DFT results

Formula & Space group & System & Theory & Remark & Formation energy E_f [eV] \\
\hline
orthorhombic ZrNiInSe3 & Cmcm & neutral nickel on the zirconium site (NiZr), 36-atom supercell, elemental reference states & PET-OMat-S (machine-learned potential) & - & 4.2 \\
orthorhombic VCu5Al2 & Pmmm & neutral aluminum on the copper site (Al(Cu)) (next to 8 Cu), 32-atom supercell, elemental reference states & DFT-HSE06 & doubtful: it includes the strain energy of another functional's geometry & -0.1 \\